Simulation summary

1. Cd3Hg2Se5 (space group I-4m2), +2% uniaxial strain along [100], other dimensions held: HSE12 computed minimum direct band gap 0.919 eV, strain energy per atom 2.840 meV/atom, uniaxial stress (tension positive) 1.556 GPa
2. Cu2CdSnSeTe3 (space group Cm), +3% uniaxial strain along [010], other dimensions held: HISS computed bandgap energy 0.97 eV
3. Ta$_4$CO$_3$ (space group Pm$\bar{3}$m): TPSS (remark: doubtful: it includes the strain energy of another functional's geometry) E$_{form}$ -0.95 eV/atom
4. ceria (CeO$_2$) (space group Fm$\bar{3}$m), +1.5% biaxial strain in the (111) plane: DD-r²SCANH computed bandgap energy 3.24 eV [measured: unstrained CeO2 (Fm-3m): band gap 3.2 eV (bulk)]
5. CdNbIr$_2$ (space group P4/mmm): vdW-DF-C09 average volume per atom 16.2 A^3/atom
6. Cd$_2$ZnSSe$_2$ (space group Imm2): DFT-r2SCAN computed bandgap energy 1.26 eV
7. ordered Sc$_{0.8}$In$_{0.2}$N (space group I4/m): DFT-r2SCAN average volume per atom 11.6 A^3/atom
8. Y$_2$MoO$_6$ (space group I$\bar{4}$2m): r²SCAN+rVV10 computed bandgap energy 4.05 eV
9. Ti$_3$InN (space group Pmmm), on the lattice of Zr3InN: DFT-r2SCAN mean NN distance 2.353 angstrom, average of the 2 shortest interatomic distances from the Ti site 2.148 angstrom
10. B$_2$Ga$_2$Al$_3$P$_7$ (space group R3m): DFT-PBEsol harmonic average of the effective mass of holes over crystal directions 0.283 m0, Voigt–Reuss–Hill shear modulus 56.24 GPa, isotropic Young's modulus in the Voigt–Reuss–Hill (VRH) scheme 141.3 GPa, C11 167.1 GPa, C12 54.15 GPa
11. Na2CaSnSTe3 (space group Cm): optB88-vdW (remark: doubtful: it includes the strain energy of another functional's geometry) E$_{form}$ -0.87 eV/atom
12. KTlCu$_4$Nb$_2$S$_8$ (space group Pm), +2% biaxial strain in the (100) plane: TM computed bandgap energy 1.61 eV